crystal	symmetry	case	method	remark	result	experiment
V3Ir2	Fmmm	-	MACE-MPA-0 (machine-learned potential)	-	average volume per atom 13.4 Å³ per atom	-
Ba1 Co1 H6 K1	F4̄3m	Eu atom occupying a K lattice site, 1 out of 8	DFT (PBEsol)	-	computed largest energy gap near the Fermi level 1.433 eV; computed HOMO-LUMO energy gap ΔE_HL 0.000 eV	-
Ba4 Ca2 Sr3	C2/m	(010) surface plane, film thickness 6.7 Å	r2SCAN+SOC	doubtful: it includes the strain energy of another functional's geometry	γ_surf 0.36 J m⁻²	-
ordered Hf₀.₂Zr₀.₈C	C2/m	Ta atom occupying a Zr lattice site (site 1 of 2), 1 out of 12	DFT (r2SCAN)	-	substitutional energy 0.28 eV	-
Ba1 O6 Pb1 Ti2	Amm2	neutral vacancy on the O sublattice (site 2 of 4), supercell size: 30 atoms, reference: pure elements	DFT (r2SCAN)	-	defect formation energy 5.36 eV	-
CdSbO2Cl	P21/m	(110) surface, 13.2 Å film	hybrid DFT (HSE06)	-	electron affinity χ 3.41 eV	-
Ni1 Rh4	I4/mmm	(001) surface plane, film thickness 18.2 Å	DFT (r2SCAN)	-	density of states N(E) averaged over approximately E_F ± 0.2 eV 1.531 states/eV per atom	-
Sr2AgZn4Ga3	P-4m2	neutral Zn interstitial, 30-atom cell	GAM	-	density of states N(E) averaged over approximately E_F ± 0.4 eV 0.425 states/eV per atom	-
CsCl-type CaPd	Pm3̄m	(110) surface plane, film thickness 12.3 Å	DFT (PBEsol)	doubtful	density of states N(E) averaged over approximately E_F ± 0.2 eV 0.366 states/eV per atom	-
C1 Ge2 Sn1	P6̄m2	neutral vacancy on the Ge sublattice (next to 1 C), 32-atom host supercell	DFT (r2SCAN)	doubtful: the result may have an error that comes from the set-up or the analysis	average outward relaxation of the first-neighbor shell around the defect 0.191 angstrom	-
Mo1 N2 Nb1	P6₃/mmc	-	DFT (r2SCAN)	-	density of states N(E) averaged over approximately E_F ± 0.2 eV 0.266 states/eV per atom	-
Mg1 O1	Ibam	-	hybrid DFT (HSE06)	-	computed largest energy gap near the Fermi level 4.825 eV; computed HOMO-LUMO energy gap ΔE_HL 4.825 eV	Mg1 O1 (Fm-3m): band gap = 7.6 eV